Calculated properties

crystal  symmetry  case  method  remark  result
BaCu2O2  I41/amd  sheared by +6.75% between the [001] and [100] axes  r2SCAN+D3(BJ)  without LO-TO splitting  top zone-centre optical mode 618 1/cm
Sc2BiAsO6  R3m  -  HSE06 hybrid DFT  doubtful  hole eff. mass (directional harmonic avg.) 1.720 mₑ
Pb3GeO  Imma  -  r2SCAN meta-GGA  doubtful  density of states N(E) averaged over approximately EF ± 0.2 eV 0.214 states/eV per atom
K2Ca2BiAs  P4mm  (001) biaxial strain, ε = +0.75%  DD-r2SCANH  -  calculated smallest direct gap 2.238 eV
Rh2PtNiAl4  R-3m  -  DFT (PBEsol)  without LO-TO splitting  top zone-centre optical mode 335 1/cm
RuPtO4  Cmmm  at 6 GPa  r2SCAN meta-GGA  without LO-TO splitting  top zone-centre optical mode 766 1/cm
NiO2  P63mc  +0.75% biaxial strain in the (0001) plane  rVV10  doubtful: it relaxed to a cell whose proportions differ from the given one's by over 8%  E_strain 1.380 meV per atom; average in-plane stress (σxx + σyy)/2 (tensile > 0) 2.915 GPa
Ta2WSnSe8  P3m1  -  DFT-LDA  -  density of states N(E) averaged over approximately EF ± 0.4 eV 0.478 states/eV per atom
ordered MgSn0.5Si0.5P2  I-4  -  PET-OMAD-S (machine-learned potential)  -  formation energy per atom -0.35 eV per atom
Zn3CoN  P4/mmm  +1% uniaxial deformation along [001]  SCAN+rVV10  -  calculated electronic band gap 0.00 eV
TiAgB  Cmcm  -  MACE-MPA-0 (machine-learned potential)  -  lowest optical phonon frequency at Γ (imaginary shown as negative) 108.0 1/cm
LaHCl2  R3m  -  TASK  -  conduction-band effective mass 4.43 mₑ